According to PBE, Fe2Co7Ni (space group No. 156) has a unit-cell parameter a of 2.491 Å, a c lattice constant of 20.49 Å, a mass per unit volume of 8.787 g/cc, a mean nearest-neighbour distance of 2.468 Å, a shortest Ni–neighbor distance in the first coordination shell of 2.491 Å and a longest Ni bond length in the first coordination shell of 2.493 Å. According to PBE, Ni2GeSi (space group P21) has a unit-cell parameter a of 4.654 Å, a b lattice parameter of 4.540 Å, a c lattice constant of 4.714 Å, a mass per unit volume of 7.276 g/cc, a mean nearest-neighbour distance of 2.372 Å and a ∠(a, c) of the conventional cell of 92.14 deg. According to PBEsol, LiMoSO (space group R3m) (at 15 GPa) has a unit-cell parameter a of 2.886 Å, a c lattice constant of 17.48 Å, a mass per unit volume of 5.964 g/cc, a mean nearest-neighbour distance of 2.084 Å, a shortest O–neighbor distance in the first coordination shell of 1.910 Å and a longest O bond length in the first coordination shell of 2.177 Å. At the PBE level, ordered Hf0.25Zr0.75O2 (space group No. 21) shows a unit-cell parameter a of 5.697 Å, a b lattice parameter of 10.73 Å, a c lattice constant of 5.697 Å, a mass per unit volume of 5.532 g/cc and a mean nearest-neighbour distance of 2.079 Å. According to PBEsol, GeSiO2S2 (space group C2) has a unit-cell parameter a of 7.666 Å, a b lattice parameter of 7.957 Å, a c lattice constant of 7.350 Å, a mass per unit volume of 2.916 g/cc, a mean nearest-neighbour distance of 1.856 Å and a ∠(a, c) of the conventional cell of 90.53 deg. At the PBE level, Pb2FeH6 (space group No. 225) shows a unit-cell parameter a of 7.406 Å, a mass per unit volume of 7.788 g/cc and a mean nearest-neighbour distance of 1.839 Å. At the r2SCAN+D3(BJ) level, ordered Zr0.5Ti0.5Cl4 (space group No. 3) (+1.5% equibiaxial strain in (001)) shows a unit-cell parameter a of 6.162 Å, a b lattice parameter of 7.370 Å, a c lattice constant of 6.179 Å, a mass per unit volume of 2.644 g/cc, a mean nearest-neighbour distance of 2.326 Å and a shortest Ti–neighbor distance in the first coordination shell of 2.180 Å. According to PBEsol, TaW3C2N2 (space group Pmm2) (-1% biaxial strain in the (001) plane) has a unit-cell parameter a of 2.877 Å, a b lattice parameter of 5.606 Å, a c lattice constant of 5.052 Å, a mass per unit volume of 15.99 g/cc, a mean nearest-neighbour distance of 2.173 Å and a shortest N–neighbor distance in the first coordination shell of 2.169 Å. According to PBE, HfWTe8 (space group No. 89) (-0.75% equibiaxial strain in (001)) has a unit-cell parameter a of 6.556 Å, a c lattice constant of 7.025 Å, a mass per unit volume of 7.606 g/cc, a mean nearest-neighbour distance of 2.867 Å, a shortest W–neighbor distance in the first coordination shell of 2.857 Å and a longest W bond length in the first coordination shell of 2.857 Å. According to PBE, TaMo2Cu2Al6 (space group Cm) (-1.6% biaxial strain in the (001) plane) has a unit-cell parameter a of 9.260 Å, a b lattice parameter of 3.646 Å, a c lattice constant of 9.883 Å, a mass per unit volume of 6.753 g/cc, a mean nearest-neighbour distance of 2.625 Å and a shortest Mo–neighbor distance in the first coordination shell of 2.618 Å. According to PBE, γ-TiFeH2 (space group No. 65) (-2.4% equibiaxial strain in (001)) has a unit-cell parameter a of 5.986 Å, a b lattice parameter of 6.858 Å, a c lattice constant of 2.827 Å, a mass per unit volume of 6.051 g/cc, a mean nearest-neighbour distance of 1.807 Å and a shortest H–neighbor distance in the first coordination shell of 1.734 Å. When unstrained TiFeH2 (phase not stated) is measured, the density is 5.47 g/cm³. According to PBE, Hf3TiVN5 (space group Imm2) (+1% uniaxial strain along [010]) (remark: doubtful) has a unit-cell parameter a of 3.127 Å, a b lattice parameter of 4.468 Å, a c lattice constant of 15.57 Å, a mass per unit volume of 10.75 g/cc, a mean nearest-neighbour distance of 2.190 Å and a shortest Hf–neighbor distance in the first coordination shell of 2.178 Å. According to rVV10, AlB2N3 (space group No. 156) has a unit-cell parameter a of 2.631 Å, a c lattice constant of 18.12 Å, a mass per unit volume of 2.771 g/cc and a mean nearest-neighbour distance of 1.626 Å. According to r2SCAN, PtCuAl2 (space group P4mm) has a unit-cell parameter a of 2.802 Å, a c lattice constant of 7.273 Å, a mass per unit volume of 9.088 g/cc and a mean nearest-neighbour distance of 2.579 Å. At the PBE+D3(BJ) level, ordered GaTe0.75S0.25 (space group No. 156) (-2% equibiaxial strain in (0001)) shows a unit-cell parameter a of 3.895 Å, a c lattice constant of 16.45 Å, a mass per unit volume of 5.333 g/cc, a mean nearest-neighbour distance of 2.508 Å, a shortest Te–neighbor distance in the first coordination shell of 2.628 Å and a longest Te bond length in the first coordination shell of 2.634 Å. At the PBE+D3(BJ) level, CdSnO2 (space group No. 11) shows a unit-cell parameter a of 5.094 Å, a b lattice parameter of 3.515 Å, a c lattice constant of 7.799 Å, a mass per unit volume of 6.354 g/cc, a mean nearest-neighbour distance of 2.137 Å and a ∠(a, c) of the conventional cell of 100.0 deg. At the PBEsol level, Sr3GaNbO7 (space group No. 107) (+1% equibiaxial strain in (001)) shows a unit-cell parameter a of 3.963 Å, a c lattice constant of 20.69 Å, a mass per unit volume of 5.494 g/cc, a mean nearest-neighbour distance of 2.089 Å, a shortest Ga–neighbor distance in the first coordination shell of 1.934 Å and a longest Ga bond length in the first coordination shell of 1.991 Å. At the r2SCAN level, NbTaCSi (space group No. 160) (pressurized to 10 GPa) shows a unit-cell parameter a of 3.118 Å, a c lattice constant of 19.25 Å, a mass per unit volume of 9.652 g/cc, a mean nearest-neighbour distance of 2.290 Å, a shortest Nb–neighbor distance in the first coordination shell of 2.165 Å and a longest Nb bond length in the first coordination shell of 2.165 Å. At the r2SCAN level, MgGaAlSe4 (space group No. 82) (pressurized to 4 GPa) shows a unit-cell parameter a of 5.574 Å, a c lattice constant of 10.58 Å, a mass per unit volume of 4.414 g/cc, a mean nearest-neighbour distance of 2.393 Å, a shortest Ga–neighbor distance in the first coordination shell of 2.393 Å and a longest Ga bond length in the first coordination shell of 2.393 Å. According to PBE, ordered Zr0.5Ti0.5Si2 (space group No. 38) has a unit-cell parameter a of 3.627 Å, a b lattice parameter of 3.622 Å, a c lattice constant of 14.25 Å, a mass per unit volume of 4.460 g/cc and a mean nearest-neighbour distance of 2.544 Å. According to r2SCAN, a sheet of MoSeTe has a unit-cell parameter a of 3.439 Å, a b lattice parameter of 5.945 Å, a mean nearest-neighbour distance of 2.596 Å, a separation of the outermost nuclei along the surface normal of 3.630 Å, a shortest Se–neighbor distance in the first coordination shell of 2.532 Å and a longest Se bond length in the first coordination shell of 2.548 Å. According to PBEsol, Na3As-type Na3Sb (+0.8% equibiaxial strain in (0001)) has a unit-cell parameter a of 5.358 Å, a c lattice constant of 9.441 Å, a mass per unit volume of 2.698 g/cc, a mean nearest-neighbour distance of 3.115 Å, a shortest Sb–neighbor distance in the first coordination shell of 3.094 Å and a longest Sb bond length in the first coordination shell of 3.475 Å. As measured, unstrained Na3Sb (hexagonal, P63/mmc) has a = 5.366, c = 9.515 Å and a density of 2.67 g/cm³ (calculated from crystal structure). At the PBE level, La7Fe4Ni12 (space group I-42m) shows a unit-cell parameter a of 7.331 Å and a c lattice constant of 14.76 Å. According to r2SCAN, fcc Ir (space group Fm-3m) (at 20 GPa) has a unit-cell parameter a of 3.793 Å, a mass per unit volume of 23.40 g/cc, a mean nearest-neighbour distance of 2.682 Å, a shortest Ir–neighbor distance in the first coordination shell of 2.682 Å, a longest Ir bond length in the first coordination shell of 2.682 Å and a (V − V0)/V0 of -4.577 %. In experiments on Ir (Fm-3m) at ambient pressure, a = 3.84 Å and the density is 22.4 g/cm³ (from specific gravity). According to PBEsol, Ta2W2MoN5 (space group No. 156) (+1.6% equibiaxial strain in (0001)) has a unit-cell parameter a of 2.931 Å, a c lattice constant of 14.14 Å, a mass per unit volume of 14.13 g/cc, a mean nearest-neighbour distance of 2.192 Å, a shortest W–neighbor distance in the first coordination shell of 2.164 Å and a longest W bond length in the first coordination shell of 2.214 Å. According to PBEsol, TiMo2Ni9 (space group No. 160) has a unit-cell parameter a of 5.016 Å, a c lattice constant of 18.87 Å, a mass per unit volume of 9.305 g/cc, a mean nearest-neighbour distance of 2.487 Å, a shortest Ni–neighbor distance in the first coordination shell of 2.454 Å and a longest Ni bond length in the first coordination shell of 2.633 Å. According to PBEsol, SrAg2ZrSn2 (space group No. 160) has a unit-cell parameter a of 4.632 Å, a c lattice constant of 24.10 Å, a mass per unit volume of 7.032 g/cc, a mean nearest-neighbour distance of 2.795 Å, a shortest Sr–neighbor distance in the first coordination shell of 2.979 Å and a longest Sr bond length in the first coordination shell of 3.492 Å. According to PBE, IrCo3 (space group No. 36) (+1.6% equibiaxial strain in (001)) has a unit-cell parameter a of 8.424 Å, a b lattice parameter of 5.217 Å, a c lattice constant of 4.445 Å, a mass per unit volume of 12.55 g/cc, a mean nearest-neighbour distance of 2.554 Å and a shortest Co–neighbor distance in the first coordination shell of 2.551 Å. At the PBEsol level, Au (space group Im-3m) shows a unit-cell parameter a of 3.262 Å, a mass per unit volume of 18.84 g/cc and a mean nearest-neighbour distance of 2.825 Å. In experiments on Au (Fm-3m), the density is 19.32 g/cm³ (cast). At the PBEsol level, Co2AgCu (space group P2/m) shows a unit-cell parameter a of 4.387 Å, a b lattice parameter of 2.591 Å, a c lattice constant of 4.555 Å, a mass per unit volume of 9.756 g/cc, a mean nearest-neighbour distance of 2.547 Å and a ∠(a, c) of the conventional cell of 108.0 deg. According to r2SCAN, Zr8Mo4CN3 (space group P-3m1) has a unit-cell parameter a of 3.185 Å, a c lattice constant of 29.29 Å, a mass per unit volume of 7.537 g/cc, a mean nearest-neighbour distance of 2.448 Å, a shortest Zr–neighbor distance in the first coordination shell of 2.278 Å and a longest Zr bond length in the first coordination shell of 2.289 Å. According to PBE+U, Li4Ag3VO6 (space group No. 146) has a unit-cell parameter a of 6.462 Å and a c lattice constant of 14.51 Å.